Calculated properties

At the r2SCAN level, TaNiGe [P-62m] shows a density of states within about 0.2 eV of the Fermi level of 0.689 states/eV per atom and an energy relative to the Pnma structure of 88.64 meV/atom. At the r2SCAN level, LiAgHgTaTe4 [P222, No. 16] shows a density of states within about 0.2 eV of the Fermi level of 0.230 states/eV per atom.